Calculations on a Si dangling bond (backed by three C) with added NH2 near the interface of SiO2 on the polar faces of 4H-SiC (0.8 Å into the 4H-SiC from interface 1, the Si face, (0001), of 4H-SiC against SiO2) with r2SCAN (remark: one site in one model; shallow levels aren't counted; a lower structure may be missing; the passivant also bonds to other atoms) yield a q (stable for all EF in the 4H-SiC gap) of 0.00 e.